Crystal, Symmetry, Case, Functional, Remark, Result
Sr3Al2Si2, #71, "tin atom occupying a silicon lattice site (SnSi), 10% Sn doping", OFR2, -, D(E) averaged from about 0.4 eV below to about 0.4 eV above EF 0.325 states/eV per atom
CaCo5, #191, -, BEEF-vdW, -, D(E) averaged from about 0.4 eV below to about 0.4 eV above EF 1.405 states/eV per atom; spin polarisation in the vicinity of the Fermi level -79.25 %; highest spin magnetic moment among all atomic sites 1.711 μ_B
A15 V3Au, -, "aluminum atom occupying a gold lattice site (Al_{Au}), substituted fraction x = 1/8", HSE06, -, D(E) averaged from about 0.4 eV below to about 0.4 eV above EF 0.706 states/eV per atom
La3Pd2CuAl3, P31m, "Gd substituting for La, 1 in 9", r²SCAN, -, D(E) averaged from about 0.4 eV below to about 0.4 eV above EF 0.497 states/eV per atom; spin polarisation in the vicinity of the Fermi level 0.50 %; total spin magnetic moment of the cell 7.21 μ_B; highest spin magnetic moment among all atomic sites 6.864 μ_B
manganese aluminum boride MAB phase, -, "tin atom occupying an aluminum lattice site (SnAl), substituted fraction x = 1/5", r²SCAN, -, D(E) averaged from about 0.4 eV below to about 0.4 eV above EF 0.426 states/eV per atom
Ba3CaIr2O9, #164, -, BEEF-vdW, -, D(E) averaged from about 0.4 eV below to about 0.4 eV above EF 0.406 states/eV per atom; spin polarisation in the vicinity of the Fermi level -7.76 %; highest spin magnetic moment among all atomic sites 1.099 μ_B
Ta4NbW5, Cmmm, -, r²SCAN, -, D(E) averaged from about 0.4 eV below to about 0.4 eV above EF 0.690 states/eV per atom
CuAl7, #225, "silver atom occupying a copper lattice site (AgCu), 25% Ag doping", r2SCAN+SOC, "doubtful: the k-mesh, or the interpolation on it, may be too coarse", D(E) averaged from about 0.4 eV below to about 0.4 eV above EF 0.328 states/eV per atom